Nb$_{4}$Mo$_{3}$Ni intermetallic in Pmmm | MACE-MPA-0 (machine-learned potential) | average volume per atom: 16.4 Å³/atom
Sr$_{2}$Ag$_{8}$ZnHg intermetallic in P$\bar{6}$m2 | HSE | average volume per atom: 22.4 Å³/atom
K$_{2}$SrSnS$_{4}$ (potassium strontium tin sulfide) in I$\bar{4}$2m | GGA-PBEsol | average volume per atom: 26.1 Å³/atom
Y6Zn3AlGa2 in Immm | r²SCAN | average volume per atom: 22.8 Å³/atom
SiGe in P$\bar{6}$m2, (0001) biaxial strain, ε = -0.5% | GFN1-xTB (tight binding) | average volume per atom: 23.0 Å³/atom
NaGaGeO$_{4}$ in I$\bar{4}$ | MS1 | average volume per atom: 14.3 Å³/atom
Cd$_{6}$TiO$_{8}$ (cadmium titanium oxide) in Fm$\bar{3}$m | LDA+U | average volume per atom: 12.9 Å³/atom
Sc$_{3}$AlN$_{4}$ (scandium aluminum nitride) in I4/mmm | GGA-PBEsol | average volume per atom: 10.5 Å³/atom